First-principles data

Crystal & System & Theory & Remark & Result \\
\hline
N2O* → N2* + O* on Ir(111) precovered with 7.8 Cl/nm² & 1.03 nm² cell & optB88-vdW//rev-vdW-DF2 & not checked against measurements; the layer rearranges into a higher form than its reference, and a lower one may exist; the search may have missed a lower arrangement of the layer & reaction energy with each species adsorbed separately -1.48 eV \\
dissociation of adsorbed H2 into 2 H adatoms on Ru(0001) with NH preadsorbed at 9.8 nm⁻² & 1.02 nm² cell & r2SCAN+rVV10//rev-vdW-DF2 & not checked against measurements & reaction energy with each species adsorbed separately -0.48 eV \\
*CH2CN → *CHCN + *H on the Hf/N-terminated HfN(100) facet & - & RPBE//rev-vdW-DF2 & not checked against measurements & reaction energy with each species adsorbed separately 0.05 eV \\
reaction Rh(C2H4)2(Cp)* + H* → Rh(C2H4)2* + CpH* on Rh(100) & - & rev-vdW-DF2 & this method puts whole depositions too far uphill; an adsorbate's ring lies on the surface, and has nearly left its metal & reaction energy with each species adsorbed separately -0.52 eV \\
GeSe2 with an amorphous structure & reaction Se-Se + H2 → Se-H + H-Se of one molecule with one Se-Se bond, at one 2.35 Å bond picked as typical, with the attacked Se bonded to 1 Se and 1 Ge, and the leaving Se to 1 Se and 1 Ge at an angle of 94° to the bond & r2SCAN on r2SCAN+rVV10 geometries & the same calculation in r2SCAN+rVV10 missed its lab check on reaction energies; a learned potential made the glass & energy of reaction from the separated gas molecule and glass, negative when energetically favored -0.02 eV \\
La2Si2O7 with an amorphous structure & reaction Si-O + H2S → Si-SH + H-O of one molecule with one Si-O bond, at one 1.66 Å bond picked as typical, with the attacked Si bonded to 4 O, and the leaving O to 2 Si at an angle of 118° to the bond & r2SCAN+rVV10 & this method missed its lab check on reaction energies; a learned potential made the glass; other bonds change too; the search is unsure in glasses with a metal & energy of reaction from the separated gas molecule and glass, negative when energetically favored 1.72 eV \\
clean AlN(0001)-2×2 with Al adatoms & reaction N2H4(g) → NH2* + NH2* (dissociative adsorption; NH2 goes to the Al adatom and NH2 to the Al rest atom) at an adatom and the nearest rest atom (bare Al and bare Al), 1.00 nm² cell & rev-vdW-DF2//r2SCAN+rVV10 & not checked against measurements & reaction energy relative to the separated reactants -4.70 eV \\
mono-H-terminated Si(111), one H per top-layer Si & etch step (*Si)2SiI2 + I(g) → (*Si)SiI3 + *Si• (I• breaking the Si-Si back bond; once the site has reacted with 1 HI), 1.15 nm² cell & HSE06-D3(BJ)//r2SCAN+rVV10 with a ωB97M-V cluster correction & not checked against measurements; the path was followed in a higher electronic state; without the halogen atom's spin-orbit coupling & reaction energy from the separated reactants to the product -0.24 eV \\
SiH2CH3(a) → CH3(a) + SiH2(a) on the platinum (111) surface & - & RPBE//rev-vdW-DF2 & not checked against measurements & reaction energy with each species adsorbed separately -0.34 eV \\
elementary step *Al(CH3CH(CH2)CH3)2F → *Al(CH3CH(CH2)CH3)2 + *F over the Al-terminated NiAl (100) facet & - & RPBE//rev-vdW-DF2 & this method puts whole depositions too far uphill & reaction energy with each species adsorbed separately -0.15 eV \\
clean α-Al2O3(1-102) surface & etch step *OH + *OH → *O + H2O(g) (H2O forming from OH and a neighbouring OH; once the site has reacted with 2 HCl), 1.22 nm² cell & rev-vdW-DF2//r2SCAN+rVV10 & not checked against measurements; other bonds change too; the initial surface may have a lower form & reaction energy (to the separated products, at the best site found) 2.68 eV \\
CH2C* → CH2* + C* on the Si-terminated (210) facet of HfSi in the b < c < a axis setting & - & r2SCAN+rVV10//rev-vdW-DF2 & not checked against measurements; the surface itself rearranges & reaction energy with each species adsorbed separately 0.62 eV \\
hydrogen loss from adsorbed CHOH (CHOH* → COH* + H*) on the Mo/Si-terminated (110) slab of tetragonal MoSi2 & - & optB88-vdW//rev-vdW-DF2 & not checked against measurements & reaction energy with each species adsorbed separately -0.37 eV \\
Zr(C2H5)F3_ads + H_ads → ZrF3_ads + C2H6_ads on the Al-terminated D023-ZrAl3(110) surface & - & rev-vdW-DF2 & this method puts whole depositions too far uphill & reaction energy with each species adsorbed separately 0.37 eV \\
SiI3N(C(CH3)(NCH(CH3)2))(CH(CH3)2)* → SiI2N(C(CH3)(NCH(CH3)2))(CH(CH3)2)* + I* on the Co/Si-terminated CoSi2(110) surface & - & r2SCAN+rVV10//rev-vdW-DF2 & not checked against measurements; a lower, chelated state may have been missed & reaction energy with each species adsorbed separately -2.32 eV \\
bare anatase TiO2(001) & etch step *Ti + *OH + HBr(g) → *Ti-Br + H2O(g) (HBr turning OH into H2O; once the site has reacted with 1 HBr), 1.28 nm² cell & RPBE//r2SCAN+rVV10 & not checked against measurements; other bonds change too; the surface is metastable, as it has a lower form & energy of reaction at the most favorable site found, from isolated reactants to desorbed products 0.07 eV \\